Simulation summary

chalcopyrite ZnGeP2 (space group I-42d) by the study of doping limits (r²SCAN, against HSE06's band edges) => depth of the n-type pinning level below the bottom of the conduction band 0.23 eV, E_pin(p-type) − E_VBM -0.15 eV
ZnAlPS (space group R3m) by HSE => calculated band gap 3.00 eV
6H-CaAlSi (space group P63/mmc), (10-16) surface by r²SCAN => E_vac − EF 3.91 eV
ScMgIr2 (space group P4/mmm) by r²SCAN => mass density 12.06 g/cm3, energy above the lowest-energy combination of other phases 6 meV atom⁻¹, cohesive energy of the solid 5.77 eV/atom, electronic density of states at the Fermi level N(EF) 0.31 per eV per atom
arsenopyrite-type RuSbS by r²SCAN+rVV10 => calculated minimum direct band gap 1.29 eV
Mn₅ZnGa₄ (space group No. 123) by r²SCAN => calculated band gap 0.00 eV
(110)-oriented AlTa₂O₆ surface (space group No. 136) by r²SCAN+rVV10 => E_vac − E_VBM 4.58 eV
SrAu2O4 (space group I41/a), interstitial He by r²SCAN (remark: in a cell of 14 atoms) => He–host binding energy for a single guest atom -0.96 eV, relaxation volume Ω_rel of an interstitial helium atom 13.2 Å³
ilmenite-type CdSnO₃ by HSE => calculated minimum direct band gap 2.91 eV, calculated band-gap energy (incl. SOC) 2.83 eV; vs experiment: band gap = 3.07 eV (ilmenite)
(100)-oriented Sr₄Hg₃Sb surface (space group No. 139) by r²SCAN => specific surface energy 0.56 J/m^2
(0001)-oriented YV₆Sn₆ surface (space group No. 191) by RPA, on RPBE's structures => CO adsorption energy (RPA) -1.48 eV
MgHgSeS (space group No. 160), Cuᵢ by the study of a defect (r²SCAN+rVV10, against HSE06's band edges) => ΔHf of the defect at EF = E_VBM + Eg/2 in its most favorable growth limit 0.53 eV, energy to form the interstitial from its elemental reservoir at a mid-gap Fermi level 0.53 eV
Ca₂Pt₃Si₅ (space group No. 72), V_Pt⁰, under platinum-rich conditions by r²SCAN => ΔEf 2.31 eV
FePtSb4 (space group P2/m) by r²SCAN => maximum atomic magnetic moment μ_max 1.58 Bohr magnetons, μ_0M_s 0.00 T, magnitude of the spin polarisation P at the Fermi energy 0.00 %, energetic preference for ferromagnetism over the lowest-lying alternative ordering -16 meV per magnetic atom
Ta₃B₂ (space group No. 127) by r²SCAN => modulus of rigidity (G) 200 GPa, Young's modulus E 482 GPa
brownmillerite-type Ca₂Al₂O₅ by HSE => minimum vertical separation between the two lowest conduction bands near the CBM (HSE06, up to 5 eV) 1.98 eV
Ge₅SeS₄ (space group No. 14) by r²SCAN+rVV10 => formation energy from the elements -0.26 eV/atom
CsCl-type TlI by r²SCAN+rVV10 => mass density 7.50 g/cm3, energy above the lowest-energy combination of other phases 9 meV atom⁻¹, cohesive energy of the solid 2.62 eV/atom; vs experiment: density = 7.45 g/cm³ (red cubic), cohesive energy = 98.9 kcal/mol (CsCl type)
Cu3GaS4 (space group Pmn21) by r²SCAN => mass density 4.49 g/cm3, energy above the lowest-energy combination of other phases 14 meV atom⁻¹, cohesive energy of the solid 3.79 eV/atom, electronic density of states at the Fermi level N(EF) 0.67 per eV per atom
(01-18)-oriented Zr₃TiN₄ surface (space group No. 166) by RPBE (remark: on (01−18), with the saddle 0.15 eV below the gas) => activation barrier Ea for dissociating gaseous H₂O on the surface, calculated with the RPBE functional 0.00 eV
BaMg₂F₆ (space group No. 123) by r²SCAN => magnetic moment per atom 0.00 Bohr magnetons per atom
Hf₃ZrO (space group No. 148) by r²SCAN => incompressibility 141 GPa
In31GaN32 (space group Pm-3m) by r²SCANh => calculated band gap 1.09 eV
Gd₃LuMo₆O₂₄ (space group No. 1) by r²SCAN => volume 13.6 Å³ per atom